We ran DFT-LDA on a two-dimensional structure of HfPtSe$_3$Te (space group Pm, monoclinic) (1L) (remark: doubtful) and found that its work function Φ is 5.00 eV. We ran vdW-DF2 on a (001)-oriented surface of SeS (space group P4/mmm, tetragonal) (13.7 Å slab) and found that its work function Φ is 5.24 eV.